1. trigonal Pt3Bi4Te2 in P31m: DFT-r2SCAN length of lattice vector a 7.124 Å, unit-cell edge length c 5.539 Å
2. rhombohedral SrAu2In in R-3m, point defect Zn_In, on 1 of 8 sublattice sites: DFT-r2SCAN length of lattice vector a 4.731 Å, unit-cell edge length c 15.57 Å, average distance from the impurity site to the 6 nearest atoms 2.712 Å, relative change in volume per atom -0.863 %
3. TaMoS2Te2, point defect Sc_Ta in a sheet, on 1 of 6 sublattice sites: DFT-r2SCAN length of lattice vector a 3.476 Å, b-axis lattice constant 6.022 Å, vertical height h between the lowest and highest atoms 3.471 Å, average distance from the impurity site to the 3 nearest atoms 2.494 Å, change in the in-plane area per atom 0.638 %
4. trigonal Sr3Ti2AlO9 in P-3m1, point defect W_Ti, on 1 of 6 sublattice sites: DFT-r2SCAN length of lattice vector a 5.478 Å, unit-cell edge length c 6.714 Å, average distance from the impurity site to the 6 nearest atoms 1.910 Å, relative change in volume per atom 0.294 %
5. gamma-copper molybdate, point defect Cr_Cu (site 2 of 3), on 1 of 6 sublattice sites: DFT-r2SCAN length of lattice vector a 6.355 Å, b-axis lattice constant 7.843 Å, unit-cell edge length c 9.606 Å, average distance from the impurity site to the 5 nearest atoms 1.950 Å, relative change in volume per atom -1.346 %
6. Cu in Fm-3m, Mo substituting for Cu, 1 in 27: DFT-r2SCAN length of lattice vector a 3.603 Å, average distance from the impurity site to the 12 nearest atoms 2.582 Å, relative change in volume per atom 2.201 %
7. tetragonal zirconium monosulfide in P4/nmm, point defect Re_Zr, on 1 of 16 sublattice sites: DFT-r2SCAN length of lattice vector a 3.584 Å, unit-cell edge length c 5.711 Å, average distance from the impurity site to the 6 nearest atoms 2.671 Å, relative change in volume per atom 1.929 %
8. trigonal PdPtSb2 in P-3m1: DFT-r2SCAN length of lattice vector a 4.131 Å, unit-cell edge length c 5.631 Å
9. chalcopyrite CuGaSe2 in I-42d, Mo substituting for Ga, 1 in 8: DFT-r2SCAN length of lattice vector a 5.606 Å, unit-cell edge length c 11.16 Å, average distance from the impurity site to the 4 nearest atoms 2.447 Å, relative change in volume per atom 0.409 %
10. monoclinic HgZnSSe in Cm, point defect Te_S (next to 1 Hg and 3 Zn), on 1 of 9 sublattice sites: DFT-r2SCAN length of lattice vector a 7.091 Å, b-axis lattice constant 4.093 Å, unit-cell edge length c 20.59 Å, average distance from the impurity site to the 4 nearest atoms 2.687 Å, relative change in volume per atom 2.007 %
11. RhCo7 in Fm-3m: DFT-r2SCAN length of lattice vector a 7.146 Å
12. triclinic Cd3Ga2HfO8 in P1, point defect Al_Cd (site 3 of 3), on 1 of 6 sublattice sites: DFT-r2SCAN length of lattice vector a 3.416 Å, b-axis lattice constant 5.911 Å, unit-cell edge length c 9.047 Å, average distance from the impurity site to the 4 nearest atoms 1.776 Å, relative change in volume per atom -1.666 %
13. orthorhombic CoGaGe in Pnma, point defect Fe_Co, on 1 of 8 sublattice sites: DFT-r2SCAN length of lattice vector a 7.765 Å, b-axis lattice constant 3.995 Å, unit-cell edge length c 5.582 Å, average distance from the impurity site to the 10 nearest atoms 2.480 Å, relative change in volume per atom 0.282 %
14. tetragonal SrGaAlS4 in P4/nbm, point defect Hg_Al, on 1 of 4 sublattice sites: DFT-r2SCAN length of lattice vector a 7.443 Å, unit-cell edge length c 6.054 Å, average distance from the impurity site to the 4 nearest atoms 2.501 Å, relative change in volume per atom 0.639 %
15. orthorhombic CaYRh4Ge4 in Cmmm: DFT-r2SCAN length of lattice vector a 5.838 Å, b-axis lattice constant 5.840 Å, unit-cell edge length c 10.33 Å
16. trigonal TaCo2P2 in P-3m1, point defect As_P, on 1 of 12 sublattice sites: DFT-r2SCAN length of lattice vector a 3.601 Å, unit-cell edge length c 5.831 Å, average distance from the impurity site to the 4 nearest atoms 2.246 Å, relative change in volume per atom 1.083 %
17. monoclinic Cs2GeSe3 in C2/m: DFT-HSE06 length of lattice vector a 14.65 Å, b-axis lattice constant 7.508 Å, unit-cell edge length c 10.65 Å
18. tetragonal Ba2VS4 in I4/mmm: DFT-r2SCAN length of lattice vector a 4.652 Å, unit-cell edge length c 15.95 Å
19. tetragonal SnGe2Si13 in P-42m, point defect In_Ge (site 1 of 2), on 1 of 4 sublattice sites: DFT-r2SCAN length of lattice vector a 5.531 Å, unit-cell edge length c 11.26 Å, average distance from the impurity site to the 4 nearest atoms 2.561 Å, relative change in volume per atom 1.415 %
20. chalcopyrite cadmium germanium arsenide, point defect Se_Ge, 12.5% Se substitution: DFT-r2SCAN length of lattice vector a 6.005 Å, unit-cell edge length c 11.42 Å, average distance from the impurity site to the 4 nearest atoms 2.631 Å, relative change in volume per atom 1.744 %
21. monoclinic Y2NiPd7P4 in C2, intermediate pair: DFT-r2SCAN length of lattice vector a 9.254 Å, b-axis lattice constant 13.01 Å, unit-cell edge length c 8.074 Å, shortest Ni···Ni pair distance d_min 4.037 Å
22. monoclinic Rb3KCu2P2 in Pm: DFT-r2SCAN length of lattice vector a 6.229 Å, b-axis lattice constant 5.906 Å, unit-cell edge length c 6.500 Å
23. orthorhombic La2Pd4InAl3 in C222: DFT-r2SCAN length of lattice vector a 6.296 Å, b-axis lattice constant 6.421 Å, unit-cell edge length c 10.13 Å
24. monoclinic GeSiC3 in Cm, point defect P_C (site 6 of 6), on 1 of 18 sublattice sites: DFT-r2SCAN length of lattice vector a 10.59 Å, b-axis lattice constant 2.883 Å, unit-cell edge length c 7.750 Å, average distance from the impurity site to the 3 nearest atoms 1.881 Å, relative change in volume per atom 4.059 %
25. Hf3RhCu2, (110)-oriented film, ~9 Å slab cut parallel to the {110} planes of the cubic parent structure: DFT-PBEsol length of lattice vector a 4.613 Å, b-axis lattice constant 9.324 Å, average nearest-neighbor distance ⟨d_NN⟩ 2.668 Å, vertical height h between the lowest and highest atoms 7.054 Å
26. Pd8AuZn2 in Immm: DFT-PBEsol length of lattice vector a 4.044 Å, b-axis lattice constant 6.833 Å, unit-cell edge length c 11.89 Å
27. tetragonal LaScZn2 in P4/mmm, point defect Ca_La, on 1 of 8 sublattice sites: DFT-r2SCAN length of lattice vector a 3.492 Å, unit-cell edge length c 7.225 Å, average distance from the impurity site to the 14 nearest atoms 3.378 Å, relative change in volume per atom -0.368 %
28. BaPt2As2 in I4/mmm: DFT-r2SCAN length of lattice vector a 4.717 Å, unit-cell edge length c 9.821 Å
29. trigonal Sn5Te7 in P-3m1, point defect P_Te (site 1 of 4), on 1 of 21 sublattice sites: r2SCAN+rVV10 length of lattice vector a 4.251 Å, unit-cell edge length c 23.96 Å, average distance from the impurity site to the 6 nearest atoms 2.888 Å, relative change in volume per atom -1.510 %
30. orthorhombic BiSbTe3 in Pmn2_1, point defect Sn_Bi (6-fold site), on 1 of 8 sublattice sites: r2SCAN+D3(BJ) length of lattice vector a 4.280 Å, b-axis lattice constant 13.18 Å, unit-cell edge length c 12.10 Å, average distance from the impurity site to the 6 nearest atoms 3.154 Å, relative change in volume per atom -0.499 %
31. monoclinic Ga7P3AsSb3 in Cm: DFT-r2SCAN length of lattice vector a 7.079 Å, b-axis lattice constant 4.087 Å, unit-cell edge length c 23.52 Å
32. tetragonal WFe2Al in P4/mmm, point defect In_Al, on 1 of 8 sublattice sites: DFT-PBEsol (remark: doubtful: the cells may be in different spin or electronic states, so their differences needn't come from the stated change) length of lattice vector a 2.936 Å, unit-cell edge length c 5.776 Å, average distance from the impurity site to the 8 nearest atoms 2.606 Å, relative change in volume per atom 2.894 %